Calculated properties

Q: What does LDA give for the (11-20) CuPt-ordered Ga0.5Al0.5As surface (4.0 Å film)?
A: The computed E_gap is 1.73 eV.

Experiment gives S2Sn (P-3m1) a band gap of 2.27 eV (monolayer).
Task: estimate the PBE+D3(BJ) result for a free-standing 2D crystal of 1T-S2Sn (5 layers).
Answer: computed E_gap 1.36 eV

Task: estimate the GGA-PBEsol result for Bi substituting for Nb in a sheet of NbWSe4 (16.7% Bi) (remark: doubtful).
Answer: work function 5.39 eV

Task: estimate the revPBE+D3(BJ) result for the (110) face of InTe (indium telluride) in Fm-3m, no. 225 (17.4 Å film) (remark: doubtful).
Answer: electronic DOS in a window of about ±0.2 eV centered on the Fermi energy 0.510 states/eV per atom

Experiment gives Nb (Im-3m) a = 3.301 Å (bcc, 298 K) and a density of 8.57 g/cm³ (cubic, 298 K).
Q: What does GGA-PBEsol give for Nb in Im-3m, no. 229?
A: The unit-cell edge length a is 3.269 angstrom, the crystal density is 8.829 g/cm^3, the nearest-neighbor distance averaged over all atoms is 2.831 angstrom and the shortest interatomic distance d_min is 2.831 angstrom.

Task: estimate the GGA-PBE result for antifluorite Li2S in Fm-3m, no. 225.
Answer: static εr 7.7

In experiments on O2Zr (phase not stated), the electron affinity is 2.4 eV.
Q: What does PBE0@PBE give for the (001) monoclinic O2Zr surface in P2_1/c, no. 14 (5.2 Å film)?
A: The electron affinity is 2.08 eV.

Q: What does GGA-PBEsol give for CGeSn2 in R3m, no. 160?
A: The unit-cell edge length a is 3.900 angstrom, the cell parameter along the c axis is 19.84 angstrom, the crystal density is 6.139 g/cm^3, the nearest-neighbor distance averaged over all atoms is 2.316 angstrom and the shortest interatomic distance d_min is 2.196 angstrom.

Q: What does LDA give for Al3AsGaP3 in Cm, no. 8?
A: The computed E_gap is 1.37 eV.

Task: estimate the PBE+D3(BJ) result for a sheet of Ti2Te2P in R-3m (2 layers).
Answer: nearest-neighbor distance averaged over all atoms 2.575 angstrom, thickness between the outermost atoms 15.61 angstrom and avg. interlayer spacing 9.312 angstrom

Q: What does r2SCAN+D4 give for In2GaSb2As in Cm (remark: doubtful: it includes the strain energy of another functional's geometry)?
A: The heat of formation is -0.25 eV per atom.

Task: estimate the PBE+rVV10L result for ordered Sn0.75Si0.25C in P-43m, no. 215 (remark: doubtful: it includes the strain energy of another functional's geometry).
Answer: enthalpy of mixing ΔH_mix from the F-43m end members SiC and SnC 64.90 meV atom⁻¹

Experimentally, undoped In0.5Ga0.5P (CuPt-ordered, R3m) has a band gap of 1.8 eV (298 K, approximate, spontaneously ordered sample).
Q: What does GGA-PBE give for a silicon-on-phosphorus substitution (Si_{P}) (next to 3 Ga and 1 In) in CuPt-type In0.5Ga0.5P (under +1.5% of biaxial strain in the (0001) plane ({111} on the underlying cubic axes), 1 in 14)?
A: The computed maximum bandgap in the neighbourhood of the Fermi energy is 0.576 eV and the computed highest occupied to lowest unoccupied eigenvalue gap is 0.000 eV.

Q: What does PBE+D4 give for an antimony-on-arsenic substitution (Sb_{As}) in CuPt-ordered GaP0.5As0.5 in R3m, no. 160 (1 in 7) (remark: doubtful: it includes the strain energy of another functional's geometry)?
A: The substitution energy is 0.74 eV.

In the lab, Fe (Im-3m) shows a work function of 4.4 eV ((001) face, approximate value).
Task: estimate the GGA-PBEsol result for the (001) Fe surface in Fm-3m, no. 225 (3.6 Å film).
Answer: work function 4.84 eV

Q: What does PET-MAD-S 1.6 (machine-learned potential) give for a neutral Te interstitial in ZrTe in P-6m2 (36-atom cell, Te-rich)?
A: The formation enthalpy is 4.61 eV.